Computed values

We ran DFT-PBEsol on AuCaAs (#186) (cell parameters taken from CaAuSb) (remark: without LO-TO splitting) and found that its ω_max(Γ) is 204 cm⁻¹. We ran rVV10 on LuHTeSe (#6) (remark: without LO-TO splitting) and found that its ω_max(Γ) is 2241 cm⁻¹. When rock-salt magnesium selenide (at 4.5 gigapascals) is calculated with DFT (r2SCAN) (remark: without LO-TO splitting), the ω_max(Γ) is 219 cm⁻¹. When CdSrAsI (#166) ((0001)-plane biaxial strain: +2%, cell clamped out of plane) is calculated with PET-OMat-S+D3(BJ) (machine-learned potential) (remark: without LO-TO splitting), the ω_max(Γ) is 171 cm⁻¹. When Mg4Cd2S5Se (#160) is calculated with PET-OMAD-S (machine-learned potential) (remark: without LO-TO splitting), the ω_max(Γ) is 384 cm⁻¹. We ran PET-OMat-S (machine-learned potential) on tetragonal yttrium disilicide (+1.5% equibiaxial strain in (001)) (remark: without LO-TO splitting) and found that its ω_max(Γ) is 395 cm⁻¹. We ran MACE-MPA-0 (machine-learned potential) on HgZnSe2 (#8) (+1% strain applied along the [001] axis) (remark: without LO-TO splitting) and found that its ω_max(Γ) is 190 cm⁻¹. We ran DFT (r2SCAN) on SnCdPbS3 (#156) (+0.75% equibiaxial strain in (0001)) (remark: without LO-TO splitting) and found that its ω_max(Γ) is 246 cm⁻¹.